Simulation summary

monoclinic YAl3N4 in Cm, No. 8, yttrium-site bismuth (Bi_Y), an ordered alloy by r2SCAN with HSE06 band edges (remark: a charge may not be stable) -> lowest value of q among the stable charge states -1 e
Ag_Mo in free-standing monolayer 2H-MoTe2 by r2SCAN+rVV10 (remark: a lower bound, as the guest's own compounds aren't counted; not checked against measurements) -> energy of formation when neutral, molybdenum-rich, taking silver from its fcc crystal 3.70 eV, energy of formation when neutral, tellurium-rich, taking silver from its fcc crystal 3.04 eV
all-amorphous Al2O3-on-In3GaZn2O8 stack, Al atom (bonded to 4 O at 1.73 to 1.85 Å; 2.1 Å from the defect's centre; 5.1 Å into the amorphous Al2O3 from the interface) at an O vacancy (charge +2; 5.2 Å into the amorphous Al2O3 from the interface) in a stack by r2SCAN ΔSCF on HSE06 geometries (remark: atoms' shifts narrowly missed their lab check; one small model of the interface; includes a wider rearrangement of the stack; the frozen core made Al's shifts 12% off in test molecules; not converged with the cell's size) -> Al 2p binding energy shift with respect to the same atom without the defect 0.80 eV
tetragonal strontium titanate in I4/mcm, No. 140, titanium-site rhenium (Re_Ti), charge +2, spin 1/2, about C1 symmetry by r2SCAN on HSE06 geometries (remark: some of the distortion may be the host's own) -> net spin magnetization summed over all O sites 0.29 electrons, net spin magnetization summed over all Re sites 0.60 electrons, net spin magnetization summed over all Sr sites 0.01 electrons, net spin magnetization summed over all Ti sites 0.11 electrons